Computed values

[r²SCAN ΔSCF on r²SCAN+rVV10 geometries] hydroxylated monoclinic HfO2(-111), with 2.3 terminal OH and 2.3 bridging OH per nm², N atom (bonded to 2 C and Hf, and to Hf of the surface; one of 2 alike) of intact adsorbed Hf(NEtMe)4, coverage 0.76 per nm² (remark: not checked against measurements): nitrogen 1s core-level shift (CLS) from the N site with 2 C and one Hf as nearest neighbours in an isolated Hf(NEtMe)4 molecule = -0.15 eV